{"compound": "monoclinic KBiP2S6", "space_group": "P2_1, no. 4", "method": "HSE", "optical permittivity ε_opt": 5.24, "RI": 2.29, "birefringence": 0.157, "R (below E_g)": 0.153, "electronic polarizability [Å³ per formula unit]": 35.1}
{"compound": "orthorhombic ZnMoTeO6", "space_group": "P2_12_12, no. 18", "method": "HSE", "optical permittivity ε_opt": 4.34, "RI": 2.08, "birefringence": 0.262, "R (below E_g)": 0.123, "electronic polarizability [Å³ per formula unit]": 14.6}